Simulation summary

ScTi3N4 (Cmmm) / MACE-MPA-0 (machine-learned potential) / formation energy from the elements: -1.8 eV/atom
Mg2O6TiZr (P4/mmm, tetragonal) / PBEsol / formation energy from the elements: -2.5 eV/atom